Calculated properties

Formula	Space group	Theory	⟨d⟩ from the Se site to its 2 NNs [Å]
C24H14N2O2Se2	P21/c, monoclinic	HSE06+D3	1.858
C6H18Si2Se	C2/c, monoclinic	HSE06+D3	2.298